Calculated properties

compound & symmetry & functional & result \\
\hline
monoclinic AgCsTe$_2$ & C2/m & r²SCAN+rVV10 & number of 5p electrons per cesium atom in filled states 6.0; DOS-weighted average of E − E$_{VBM}$ over occupied Cs 5p states -8.98 eV; number of 4d electrons per silver atom in filled states 9.9; DOS-weighted average of E − E$_{VBM}$ over occupied Ag 4d states -4.35 eV; number of 5s electrons per tellurium atom in filled states 1.8; DOS-weighted average of E − E$_{VBM}$ over occupied Te 5s states -11.24 eV \\
orthorhombic CrMoP & Pnma & r²SCAN & mean Bader effective charge Q$_B$ of Mo 0.64 e; mean Bader effective charge Q$_B$ of Cr 0.69 e; mean Bader effective charge Q$_B$ of P -1.33 e \\
hexagonal FeS$_2$Sc$_6$ & P$\bar{6}$2m & r²SCAN & atomic volume 18.7 Å³/atom \\
cubic GaMnPtTi & F$\bar{4}$3m & r²SCAN & formation energy from the elements -0.58 eV atom⁻¹ \\
Ca2B2O5 & P212121 & r²SCAN & bulk modulus B$_0$ 92 GPa \\
trigonal La$_3$S$_2$Te & P$\bar{3}$m1 & r²SCAN+rVV10 & wavelength of the reflectance dip 540 nm; reflectivity at the dip 15 % \\
La8CuSn2 & C2/m & r²SCAN & net magnetic moment μ 0.00 μ_B/atom \\
MoFe4Ni & F-43m & r²SCAN & reflectivity for light of wavelength 450 nm 60 %; reflectivity for light of wavelength 550 nm 58 %; reflectivity for light of wavelength 633 nm 59 %; reflectivity for light of wavelength 650 nm 60 % \\
Mg6RhBi2 & Immm & r²SCAN+rVV10 & C$_{abs}$/V of a small sphere in water (400–700 nm) 13 μm²/μm³; C$_{abs}$/V of a small sphere in water (700–1350 nm) 9.5 μm²/μm³ \\
monoclinic GeI$_6$V$_2$ & C2/m & r²SCAN+U+rVV10 & formation energy relative to the convex hull 5 meV per atom; mass per unit volume 5.13 g/cc; ΔE$_f$ with SOC -0.596 eV atom⁻¹ \\
hexagonal AuC$_2$Li & P$\bar{6}$m2 & r²SCAN shifted to the HSE06 gap & theoretical onset energy in excess of the band gap E$_g$ 0.65 eV; direct absorption edge (α = 10 μm⁻¹) 2.94 eV; direct-transition absorption coefficient α(589 nm) 0.00 per μm; photovoltaic efficiency limit of a 0.5 μm film from direct optical transitions 6.1 % \\
Sc2AuN & Cmcm & r²SCAN & reflectivity for light of wavelength 450 nm 42 %; reflectivity for light of wavelength 550 nm 40 %; reflectivity for light of wavelength 633 nm 37 %; reflectivity for light of wavelength 650 nm 38 % \\
tetragonal Ag$_2$F$_8$Sr & I$\bar{4}$ & r²SCAN & shear modulus μ 9.7 GPa; Young's modulus 26.6 GPa; Poisson's coefficient ν 0.37; mass per unit volume 4.80 g/cc; bulk modulus B 32.7 GPa; universal anisotropy factor A$_U$ 0.78 \\
triclinic B$_9$Cs$_2$HgSe$_9$ & P$\bar{1}$ & r²SCAN & CBM effective mass 0.78 m_0 \\
Mg2InAl & P4/mmm & r²SCAN & lightness (L*) 94; CIELAB a* (+ red, − green) -1; b* coordinate in CIELAB colour space -1; C* (CIELAB color) 1 \\
Cu2Au4Ga & I4/mmm & r²SCAN & ε$_2$^inter(0.5 eV) 49; ε$_2$^inter(0.75 eV) 52; ε$_2$^inter(1 eV) 46; ε$_2$^inter(1.25 eV) 32; ε$_2$^inter(1.5 eV) 15; ε$_2$^inter(2 eV) 11 \\
tetragonal GaLa$_2$Pt$_3$Sn$_4$ & P$\bar{4}$m2 & r²SCAN & number of 5d electrons per lanthanum atom in filled states 2.1; E$_F$-referenced center of mass of the occupied La 5d partial DOS -2.42 eV; number of 4f electrons per lanthanum atom in filled states 0.2; E$_F$-referenced center of mass of the occupied La 4f partial DOS -1.66 eV; number of 5d electrons per platinum atom in filled states 9.0; E$_F$-referenced center of mass of the occupied Pt 5d partial DOS -3.64 eV \\
cubic Fe$_7$Ge$_6$Y$_4$ & Im$\bar{3}$m & r²SCAN & formation energy from the elements -0.30 eV atom⁻¹ \\
rhombohedral O$_8$RuS$_2$Tl & R$\bar{3}$ & r²SCAN & unsigned on-site spin magnetic moment (Ru, w/ SOC) 0.63 Bohr magnetons \\
tetragonal Pt$_4$Sc$_3$Y & P4/mmm & r²SCAN & mean Y Bader volume 13.6 Å³; mean Sc Bader volume 10.3 Å³; mean Pt Bader volume 26.0 Å³ \\
Cu6Zn2Al & C2/m & r²SCAN & hyperbolic window width 0.00 eV; mean imaginary dielectric constant ε₂ due to interband transitions at wavelengths of 800 to 2500 nm 18 \\
Mg4Pt3Ag & R-3m & r²SCAN & formation energy from the elements -0.73 eV atom⁻¹ \\
β-lead(IV) oxide & P4$_2$/mnm & r²SCAN & product of resistivity and electron mean free path along the least favourable axis 349 ×10⁻¹⁶ Ω m² \\
monoclinic Ag$_2$F$_8$NiTl & P2/m & r²SCAN+U & nearest-neighbour bond length d(Ni–F) 1.96 Å; nearest-neighbour bond length d(Tl–F) 2.19 Å; nearest-neighbour bond length d(Ag–F) 2.22 Å \\
GaCrTe3 & Pnma & r²SCAN+rVV10 & bulk modulus B$_0$ 28 GPa \\
hexagonal BaCuZn & P6$_3$/mmc & r²SCAN & product of resistivity and electron mean free path along the least favourable axis 15.5 ×10⁻¹⁶ Ω m² \\
rhombohedral ordered Mg$_{0.25}$Zn$_{0.75}$ & R$\bar{3}$m & r²SCAN & bulk modulus B$_0$ 78 GPa \\
rhombohedral PaRb$_3$Sb$_3$Se$_8$ & R$\bar{3}$m & r²SCAN+rVV10 & mean Rb Bader volume 29.1 Å³; mean Pa Bader volume 21.6 Å³; mean Sb Bader volume 22.4 Å³; mean Se Bader volume 36.8 Å³ \\
Tb3Cu4Ge4 & Immm & r²SCAN & number of 5d electrons per terbium atom in filled states 2.3; E$_F$-referenced center of mass of the occupied Tb 5d partial DOS -2.73 eV; number of 3d electrons per copper atom in filled states 9.7; E$_F$-referenced center of mass of the occupied Cu 3d partial DOS -3.27 eV; number of 4s electrons per germanium atom in filled states 1.4; E$_F$-referenced center of mass of the occupied Ge 4s partial DOS -8.94 eV \\
monoclinic AuCsS$_3$Si & C2/m & r²SCAN+rVV10 & splitting of the top two valence bands 0.24 eV \\
Ca2IrZn6 & P-3m1 & r²SCAN & product of resistivity and electron mean free path along the least favourable axis 16.8 ×10⁻¹⁶ Ω m² \\
hexagonal GeNi$_3$Y$_2$ & P6$_3$/mmc & r²SCAN & nearest-neighbour bond length d(Ni–Ge) 2.53 Å; nearest-neighbour bond length d(Y–Ni) 2.92 Å \\